Simulation summary

crystal  symmetry  method  result  measured
Co  Im-3m  r2SCAN  density 8.92 g/cm³; energy above competing phases -6 meV/atom; cohesive energy 4.73 eV/atom; states at Fermi level 0.93 per eV per atom  Co (P63/mmc): cohesive energy = 4.44 eV per atom (heat of atomization); Co (α): density = 8.9 g/cm³ (293 K)
MgB₃N₃Se  P-1, no. 2  r2SCAN  density 2.60 g/cm³; energy above competing phases 28 meV/atom; cohesive energy 6.02 eV/atom  -
Zn₃Cr₂O₈  Cmce, no. 64  r²SCAN+U  density 5.02 g/cm³; energy above competing phases 108 meV/atom; states at Fermi level 0.08 per eV per atom  -
Ti₅Fe₂GeC₅  P4/mmm, no. 123  r2SCAN  density 5.72 g/cm³; cohesive energy 6.47 eV/atom; states at Fermi level 0.156 per eV per atom  -
CuWO₃F₂  P2₁/m, no. 11  r²SCAN+U+rVV10  density 6.34 g/cm³; energy above competing phases -10 meV/atom  -
LaNi₂Au₃Sb₄  Pc, no. 7  r²SCAN+rVV10  density 10.50 g/cm³; energy above competing phases 74 meV/atom; cohesive energy 4.07 eV/atom; states at Fermi level 0.34 per eV per atom  -
MnZrNbN₂  P4/nmm, no. 129  r2SCAN  density 7.40 g/cm³; energy above competing phases 83 meV/atom; cohesive energy 6.22 eV/atom; states at Fermi level 0.31 per eV per atom  -
Li12MnO7  Pnma  r²SCAN+U  density 2.39 g/cm³; energy above competing phases 20 meV/atom  -
ZnAl4As4Se  R3m  r²SCAN+rVV10  density 4.04 g/cm³; energy above competing phases 3 meV/atom; cohesive energy 3.81 eV/atom  -
Ni₂ScNbO₆  P2₁, no. 4  r²SCAN+U  density 5.34 g/cm³; energy above competing phases 33 meV/atom  -
HfZrSnO₅  P2₁/c, no. 14  r²SCAN+rVV10  density 7.13 g/cm³; energy above competing phases 35 meV/atom; cohesive energy 7.00 eV/atom  -
Hf₃N₄ (hafnium(IV) nitride)  C2/m, no. 12  r2SCAN  density 11.77 g/cm³; cohesive energy 7.31 eV/atom  Hf3N4 (cubic (c-Hf3N4), I-43d): density = 13.06 g/cm³